Simulation summary

Compound; Space group; Case; Theory; Near-Fermi-level density of states (DOS, window half-width ≈ 0.4 eV) [states/eV per atom]
RuTaB; Pmma; neutral ruthenium vacancy defect (3-fold site), 36-site supercell; r2SCAN+SOC; 0.432